1. hexagonal Cu3Sn [No. 194], lead substitutional on copper (PbCu), 1 out of 18: r2SCAN+SOC near-Fermi-level density of states (DOS, window half-width ≈ 0.4 eV) 0.254 states/eV per atom
2. monoclinic Sc3AsTe [No. 11], (010) surface, t_film = 5.9 Å: r²SCAN work function 3.34 eV